Calculated properties

As4 Ba3 Mg2 [C2/m, #12], (010)-oriented surface, 4.5 Å thick
functional: HSE06
remark: doubtful: it includes the strain energy of another functional's geometry
surface energy σ: 0.67 J/m2

ScB4 [P4/mbm], (100) surface, 3.5 Å film
functional: r2SCAN
surface energy σ: 2.03 J/m2

Au4 Ga1 Sb2 Sn1 [I4/mmm, #139], (100)-oriented surface, 14.0 Å thick
functional: HSE06
remark: doubtful: it includes the strain energy of another functional's geometry
surface energy σ: 0.38 J/m2

Cl3 Rb1 Sn1 [P2$_1$/m, #11], (100)-oriented surface, 16.5 Å thick
functional: r2SCAN
surface energy σ: 0.13 J/m2

In1 La1 Mg1 Zn2 [I-4m2, #119], (100)-oriented surface, 8.8 Å thick
functional: r²SCAN+D4+SOC
surface energy σ: 1.18 J/m2

Ag4 Sc5 Zn1 [P4/mmm, #123], (101)-oriented surface, 13.2 Å thick
functional: PBEsol
surface energy σ: 1.58 J/m2

Co3 Cu1 Pt4 [P4/mmm, #123], (110)-oriented surface, 9.5 Å thick
functional: optB88-vdW
remark: doubtful: it includes the strain energy of another functional's geometry
surface energy σ: 2.37 J/m2

Ba2 Ni2 Rh1 [R-3m, #166], (10-10)-oriented surface, 3.7 Å thick
functional: PBEsol
remark: doubtful: a label or description may not fit the structure that was computed
surface energy σ: 0.73 J/m2

Al5 Ni2 Pt2 Ru1 [P4mm, #99], (110)-oriented surface, 6.4 Å thick
functional: r2SCAN
surface energy σ: 1.60 J/m2

C1 N1 Ta1 W1 [P-6m2, #187], (11-20)-oriented surface, 4.4 Å thick
functional: PBEsol
surface energy σ: 3.52 J/m2

As4 Ga4 In1 P1 [R3m, #160], (11-20)-oriented surface, 4.0 Å thick
functional: PBEsol
surface energy σ: 0.52 J/m2

W5Mo4 [C2/m], (100) surface, 4.7 Å film
functional: PET-OMAD-S (machine-learned potential)
surface energy σ: 3.89 J/m2